First-principles data

Compound, Space group, Case, Method, Remark, Result, measured
trigonal HfMoN2, "P-3m1, no. 164", -, WC, doubtful, mean density of states in a window of roughly ±0.2 eV centred on E_F 0.255 states/eV per atom, -
B3 zinc oxide, -, biaxially strained by +2% in the (111) plane, RPBE, -, lowest q = 0 optical phonon frequency ν_opt (minus sign if imaginary) 321.3 cm⁻¹, -
monoclinic CaAgMnF6, "C2/c, no. 15", -, r2SCAN, -, magnetic moment 0.4 μB/atom, -
tetragonal ordered PbS0.5Se0.25Te0.25, "I-4m2, no. 119", -, r2SCAN, -, formation energy per atom -0.6 eV atom⁻¹, -
beta-silicon nitride, -, "uniaxial [0001] strain of +1.6%, laterally clamped", PBE, -, effective mass of electrons 0.50 m0, "Si3N4 (amorphous): electron mass 0.5 m_e (film, approximate value)"
tetragonal MnFeNi6, "P4/mmm, no. 123", -, r2SCAN, -, magnetic moment 1.3 μB/atom, -
W2CuAl5, P4/mmm, "+1.6% biaxial strain in the (110) plane, other dimensions held", SCAN, doubtful, mean density of states in a window of roughly ±0.2 eV centred on E_F 0.102 states/eV per atom, -
trigonal CaTiMoO6, "P312, no. 149", under uniaxial strain of +2% in the [0001] direction, r2SCAN, -, average strain perpendicular to the loading direction -0.304 %, -